DFT results

HSE06 predicts that In3Au6BiSb2 (Cm) (remark: doubtful: it includes the strain energy of another functional's geometry) has a formation enthalpy of -0.1 eV/atom.

PBEsol predicts that Ce4CoLa2Sn2 (Amm2) has a formation enthalpy of -0.3 eV/atom.

LDA predicts that ZrPtNi2Pd2 (Imm2) has a formation enthalpy of -0.5 eV/atom.

PBEsol predicts that Bi2InSe4 (Pbam) has a formation enthalpy of -0.3 eV/atom.

GAM predicts that AlAs6Ga6InSb2 (Pm) has a formation enthalpy of -0.2 eV/atom.

PET-MAD-S 1.6 (machine-learned potential) predicts that Al2BaPo4 (I422) has a formation enthalpy of -0.8 eV/atom.

r2SCAN predicts that lithium aluminum disulfide (I-42d) has a formation enthalpy of -1.5 eV/atom.

r2SCAN+SOC gives Ag7Cu2 (P-1) (remark: doubtful: it includes the strain energy of another functional's geometry) a formation enthalpy of 0.1 eV/atom.

r2SCAN predicts that C40 tantalum digermanide has a formation enthalpy of -0.2 eV/atom.

r2SCAN gives BaCu2Ga5 (Immm) a formation enthalpy of -0.3 eV/atom.

r2SCAN+D3(BJ) gives Hf3S4Se2SnTe2 (Cm) a formation enthalpy of -1.2 eV/atom.

BEEF-vdW gives Al4Ir5W (P4/mmm) (remark: doubtful: it includes the strain energy of another functional's geometry) a formation enthalpy of -0.8 eV/atom.

r2SCAN+SOC predicts that TiMo2TaS8 (P-6m2) (remark: doubtful: it includes the strain energy of another functional's geometry) has a formation enthalpy of -1.1 eV/atom.

PBEsol gives NbSnTi2 (Ama2) a formation enthalpy of -0.3 eV/atom.

HSE06 predicts that Cs2SeSnTe3Zn (Cm) has a formation enthalpy of -0.8 eV/atom.

TM predicts that S4SnV (Imma) (remark: doubtful: it includes the strain energy of another functional's geometry) has a formation enthalpy of -0.7 eV/atom.

PET-OMat-S (machine-learned potential) gives Pd4AuCu (P4/mmm) a formation enthalpy of -0.1 eV/atom.

rVV10 predicts that Te6V2Zr (C2/m) has a formation enthalpy of -0.4 eV/atom.

r2SCAN predicts that Ir2Sc4Si (R-3m) has a formation enthalpy of -0.9 eV/atom.

vdW-DF3-opt1 predicts that ordered In0.5Al0.5Se (P-1) (remark: doubtful: it includes the strain energy of another functional's geometry) has a formation enthalpy of -0.7 eV/atom.

HSE06 gives NTi5 (C2/c) (remark: doubtful: it includes the strain energy of another functional's geometry) a formation enthalpy of -0.7 eV/atom.

HSE06+D3(BJ) gives PtTa2S4Se2 (C2/m) (remark: doubtful: it includes the strain energy of another functional's geometry) a formation enthalpy of -1.0 eV/atom.

r2SCAN+SOC gives Al2AuGaLa (Imm2) a formation enthalpy of -0.7 eV/atom.

PBEsol predicts that Cu2MoO7W (P-1) has a formation enthalpy of -1.6 eV/atom.

vdW-DF2 predicts that AgNCS (P21/m) has a formation enthalpy of 0.1 eV/atom. In the lab, AgNCS (C2/c) shows a formation enthalpy of 21 kcal/mol.

SevenNet-0 (machine-learned potential) predicts that NaO6Zr3 (Cm) has a formation enthalpy of -3.0 eV/atom.

vdW-DF2 predicts that AlSbTi4 (C2/m) (remark: doubtful: it includes the strain energy of another functional's geometry) has a formation enthalpy of -0.2 eV/atom.

SOGGA gives ordered FrBr0.4I0.6 (C2/m) a formation enthalpy of -1.7 eV/atom.

PBEsol gives ordered PbS0.2Se0.8 (Immm) a formation enthalpy of -0.5 eV/atom.

r2SCAN+rVV10 predicts that CaFeCoC2 (I-4m2) (remark: doubtful: it includes the strain energy of another functional's geometry) has a formation enthalpy of -0.1 eV/atom.

HSE06 gives MgSc5Se6 (C2/m) (remark: doubtful: it includes the strain energy of another functional's geometry) a formation enthalpy of -1.7 eV/atom.

LDA gives ZrS2 (P21/m) (remark: doubtful: it includes the strain energy of another functional's geometry) a formation enthalpy of -1.7 eV/atom. As measured, ZrS2 (hexagonal, P-3m1) has a formation enthalpy of -577.4 kJ/mol, or -1.995 eV/atom (298 K).